Pd11Ni2Sr5 in R-3m, No. 166 / r²SCAN / shear modulus: 38 GPa / Young's modulus of elasticity: 101 GPa
VTi3Li2N6 in C2/m, No. 12, (131) facet / PBEsol / surface energy: 1.1 J/m^2
AlMn6Ti4Ge in R-3m, No. 166 / PBEsol+DMFT at 600 K with a fixed double counting / proportion of states on the magnetic ions at the poorer edge of the DMFT band gap, defined as 0 if the gap is absent or set by a broad band: 0.00 %
Bi2Sn5Ag3 in P3m1, No. 156 / r2SCAN+rVV10 / ρ_calc: 7.63 g/cm³ / formation energy with respect to competing phases: 25 meV/atom / cohesion energy: 3.17 eV atom⁻¹ / total DOS at the Fermi energy: 0.16 per eV per atom
Ir5Ta2Si in I4/mmm, No. 139 / r²SCAN / formation enthalpy: -0.6 eV atom⁻¹
AuPdCo2Ge2 in Amm2, No. 38 / r²SCAN / net magnetization: 0.0 Bohr magnetons per atom
HfRhAg2O5 in P1, No. 1 / r²SCAN / formation enthalpy: -1.6 eV atom⁻¹
Ga3ZnAu2 in P4/nmm, No. 129 / r²SCAN / ρ_calc: 9.90 g/cm³ / formation energy with respect to competing phases: 10 meV/atom / cohesion energy: 3.00 eV atom⁻¹ / total DOS at the Fermi energy: 0.33 per eV per atom
W4Na2O13 in P-1, No. 2 / r²SCAN / formation enthalpy: -2.3 eV atom⁻¹
ZnRb2Sb2Te5 in P21/m, No. 11 / HSEsol / calculated band gap: 1.1 eV
NiFeP in P-62m, No. 189 / r²SCAN / ρ_calc: 7.16 g/cm³ / formation energy with respect to competing phases: 12 meV/atom / cohesion energy: 4.66 eV atom⁻¹ / total DOS at the Fermi energy: 0.42 per eV per atom
Ir2InCo2NaS8 in P-1, No. 2 / r2SCAN+rVV10 / ρ_calc: 5.80 g/cm³ / cohesion energy: 4.36 eV atom⁻¹
Be6SiC4 in P-4m2, No. 115 / r²SCAN / incompressibility: 211 GPa
CrFeTe5 in Cmcm, No. 63 / r2SCAN+rVV10 / ρ_calc: 6.27 g/cm³ / formation energy with respect to competing phases: 272 meV/atom / cohesion energy: 2.96 eV atom⁻¹ / total DOS at the Fermi energy: 0.42 per eV per atom
Ag2Ge2RuS5 in P1, No. 1 / r2SCAN+rVV10 / formation energy with respect to competing phases: 81 meV/atom / total DOS at the Fermi energy: 0.07 per eV per atom
RuTi2O5 in Pmn21, No. 31 / r2SCAN+U / maximum on-site magnetic moment: 0.93 μ_B